Calculated properties

Compound & Space group & System & Functional & Remark & Result \\
\hline
180° domain wall parallel to (10$\bar{1}$0) in Al$_{0.667}$Zn$_{0.167}$Ti$_{0.167}$N (wurtzite, P6_3mc) & - & zigzag-type IDB*, one random solid-solution snapshot, N = 216 sites & PBEsol on r²SCAN+rVV10 geometries & not checked against measurements & domain wall formation energy (DWE) 191 mJ/m²; average barrier to domain-wall displacement by one step with the wall constrained to stay planar 345 mJ/m² \\
a single Cu adatom on Ru(0001) & - & - & GGA-PBEsol & the same calculation in r2SCAN+rVV10 missed its lab check on barriers & activation energy for adatom hopping along the easiest direction 0.128 eV \\
non-crystalline Si$_3$N$_4$ with 4.3 surface NH$_2$ and 4.3 surface NH per square nanometer & - & reaction N-H* + SiH2(NEt2)2 → N-SiH(NEt2)2* + H2 (SiH2(NEt2)2 = bis(diethylamino)silane), 2.33 nm² periodic slab model & optB88-vdW//r²SCAN+rVV10 & r2SCAN+rVV10 missed its lab check on barriers; its edge-sharing tetrahedra may be unusually reactive; one patch of a glass that a learned potential made; the slab has a lower form & transition-state energy relative to the adsorbed state 1.59 eV; apparent activation energy relative to the separated reactants 0.47 eV \\
Hf in place of one Pt atom 1.0 Å below the Si-terminated PtSi(011) surface & - & axes b < a < c & rev-vdW-DF2 & - & height of the hafnium atom over the uppermost atoms of the pristine surface -0.40 Å; Hf displacement from the ideal lattice site 0.59 Å; nearest Hf–Si separation 2.58 Å; nearest Hf–Pt separation 2.78 Å; net Bader charge of Hf 1.43 e; maximum relaxation distance of any host atom 0.30 Å \\
cobalt disilicide & Fm$\bar{3}$m, no. 225 & Cu$_{Co}$ & r²SCAN & - & defect relaxation volume (192-site supercell) 3.3 Å3; shortest defect–Si distance 2.38 Å; Bader net charge of the copper atom forming the defect -0.86 e \\
H transfer from adsorbed HCOOH to adsorbed acac, giving Hacac* + HCOO*, on Rh(111) & - & Hacac: acetylacetone (enol), acac: acetylacetonate & RPBE//rev-vdW-DF2 & not checked against measurements & surface reaction energy ΔE, each adsorbate in its own cell -0.36 eV \\
adsorbate-free W(110) surface & - & ordered monolayer of the carboxylic acid C7H6O2 (R-COOH → RCOO* + ½ H2, R = phenyl), molecules packed at 4.72 per nm², 2 to a cell & r²SCAN+rVV10 on rev-vdW-DF2 geometries & this kind of calculation missed its lab check; such changes were mostly too negative & work function change upon coating -2.18 eV \\
diamond cubic silicon & - & (Sn$_{Si}$–N$_{i}$) defect complex, charge 0, spin 1/2, about Cs symmetry, nucleus: Sn with 4 Si at 2.55 to 2.64 Å, part of the defect, 3.22 Å from the atom with the most spin & HSE06 & sensitive to the k-mesh; the isotropic part lacks core polarization & principal ¹¹⁹Sn hyperfine coupling constant of smallest magnitude -561 MHz; A(¹¹⁹Sn) principal value (middle in magnitude) -625 MHz; principal ¹¹⁹Sn hyperfine coupling constant of largest magnitude -670 MHz \\